Calculated properties

- interstitial C at the coincidence interface of NiAl(110) with two sheets of graphene, solute density one per 1.04 nm², 9:20 coincidence cell, 30° rotation, graphene strained by 0.8% and -1.2%: r²SCAN+rVV10 (remark: not checked against measurements; an idealized interface, with no sites tried inside the graphene; may not be fully relaxed) surface segregation energy of an interstitial solute from bulk NiAl onto the NiAl fracture surface (< 0 when bound) -2.12 eV
- interstitial C at the metastable form of the coincidence interface of NiAl(110) with N-terminated wurtzite AlN(000-1), 1 solute per 0.93 nm², 8:11 surface unit cell match, twist angle 12.4°, AlN strain 3.7% and -2.7%: r2SCAN meta-GGA (remark: not checked against measurements; an idealized interface, with no sites tried inside the AlN; the clean interface may be only metastable; the conductor would break within itself first; the fracture surfaces are metastable) surface segregation energy of an interstitial solute from bulk NiAl onto the NiAl fracture surface (< 0 when bound) -2.23 eV
- H in an interstitial site at the commensurate NiAl(110)/3C-SiC(111) interface with Si termination on the SiC side, 1 solute per 1.16 nm², 10:14 surface unit cell match, twist angle 10.9°, SiC strain 1.4% and -0.6%: r2SCAN meta-GGA (remark: not checked against measurements; an idealized interface, with no sites tried inside the SiC) surface segregation energy of an interstitial solute from bulk NiAl onto the NiAl fracture surface (< 0 when bound) -1.19 eV
- interstitial F at the coincidence interface of NiAl(110) with Ru(0001), one solute atom per 0.93 nm², matched at 8:15 surface cells, rotated by 30°, Ru strained by -0.2% and -2.2%: r2SCAN meta-GGA (remark: not checked against measurements; an idealized interface, with no sites tried inside the Ru; the conductor would break within itself first) free-surface segregation energy from an interstitial site in bulk NiAl (negative if bound) (solute on the Ru fracture surface) -3.25 eV
- interstitial H at the coincidence interface of NiAl(110) with Ta-terminated WC-type TaN(0001), one solute atom per 1.51 nm², matched at 13:20 surface cells, rotated by 16.1°, TaN strained by 1.5% and -0.6%: r2SCAN meta-GGA (remark: not checked against measurements; an idealized interface, with no sites tried inside the TaN; the host has moments that may be an artifact; the conductor would break within itself first) free-surface segregation energy (interstitial, bulk NiAl reference, solute on the TaN fracture face, negative = binding) -2.24 eV